formula & space group & system & method & surface energy per unit area [J m⁻²] \\
\hline
Heusler MnNi2Sb(111) surface & Fm-3m & a half layer of Sb termination above Ni & r2SCAN & 1.27 \\
Mg2HgZnSe4 (magnesium mercury zinc selenide) & I-42m & (102) facet, Mg2HgZnSe4 termination above Mg2HgZnSe4 & r2SCAN+rVV10 & 0.53 \\